First-principles data

crystal  space group  case  theory  remark  result
InSb-IV  Cmcm  +1.6% uniaxial strain along [001]  LAK  -  density of states within about 0.4 eV of the Fermi energy 0.312 states/eV per atom
Hf5ZrCN5  P3m1  at 8 GPa  GGA-PBEsol  -  density of states within about 0.4 eV of the Fermi energy 0.277 states/eV per atom
Mn₃NiCu₂Al₆  P2/m  at p = 6 GPa  GGA-PBEsol  -  density of states within about 0.4 eV of the Fermi energy 0.468 states/eV per atom; spin polarisation in the vicinity of the Fermi level -21.79 %; largest atomic spin magnetic moment 1.999 Bohr magnetons
Hf₄AlN₃  P6₃/mmc  under biaxial strain of +1% in the (0001) plane  GGA-PBE  -  density of states within about 0.4 eV of the Fermi energy 0.246 states/eV per atom; strain energy per atom 3.042 meV per atom; ⟨σ_∥⟩ (tension positive) 3.739 GPa
ordered Sr₀.₂₅Ca₀.₇₅Si₂  C222  uniaxial [010] strain of -1.2%  PBE+D3(BJ)  -  density of states within about 0.4 eV of the Fermi energy 0.285 states/eV per atom
WMoAl10  P312  -0.5% uniaxial strain along [1-100]  LDA  -  density of states within about 0.4 eV of the Fermi energy 0.195 states/eV per atom
CeYNi₆B₄  P6/mmm  -  GGA-PBEsol  -  density of states within about 0.4 eV of the Fermi energy 0.919 states/eV per atom; spin polarisation in the vicinity of the Fermi level 15.97 %; largest atomic spin magnetic moment 0.334 Bohr magnetons
MoWN2  P3m1  -  GGA-PBE  -  density of states within about 0.4 eV of the Fermi energy 0.459 states/eV per atom
ordered SnTe₁.₅Se₀.₅  R-3m  -  r²SCAN  doubtful  density of states within about 0.4 eV of the Fermi energy 0.454 states/eV per atom
ordered Ta₅Ge₂.₅Si₀.₅  Fmm2  under biaxial strain of -1.2% in the (001) plane  GGA-PBEsol  -  density of states within about 0.4 eV of the Fermi energy 0.369 states/eV per atom; strain energy per atom 6.163 meV per atom; ⟨σ_∥⟩ (tension positive) -5.065 GPa
CSi₅  P-3m1  -  GGA-PBEsol  -  density of states within about 0.4 eV of the Fermi energy 0.137 states/eV per atom
pyrite-type gold diantimonide  -  -  GGA-PBEsol  doubtful  density of states within about 0.4 eV of the Fermi energy 0.460 states/eV per atom